First-principles data

Formula; Space group; Functional; Computed band gap Eg [eV]
YLuF2Cl4; C2; DD-r2SCANH; 7.85